Computed values

We ran r2SCAN+rVV10 on the BaPb₂C₂O₆F₂(0001) surface (space group R3̄m, #166) (outermost layer Pb, subsurface CO₃) and found that its outer atoms move out from slab middle (Pb) is 0.00 Å.
When the V_Se defect in Ga₂Ag₂Te₃Se (space group C2, #5) (in the growth that favours it most) is calculated with r2SCAN+rVV10 with HSE06 band edges, the formation energy with Fermi level at valence band top (charge +2) is 1.73 eV, the formation energy with Fermi level at valence band top (charge +1) is 2.55 eV, the formation energy with Fermi level at valence band top (charge 0) is 1.94 eV, the formation energy with Fermi level at valence band top (charge -1) is 2.41 eV and the formation energy with Fermi level at valence band top (charge -2) is 3.50 eV.
We ran hybrid DFT (HSE06) on the Mo₂DyCsO₈(101) surface (space group P2/c, #13) (outermost layer O, subsurface O and 2 O, from the bulk band edges) (remark: 4f levels left out) and found that its electron affinity is 3.6 eV.
We ran r2SCAN with HSE06 band edges on the N_O defect in BaSbO₂Cl (space group Cmcm, #63) (in the growth that favours it most) (remark: further charges may be stable) and found that its formation energy with Fermi level at valence band top (charge 0) is 2.75 eV and its formation energy with Fermi level at valence band top (charge -1) is 4.32 eV.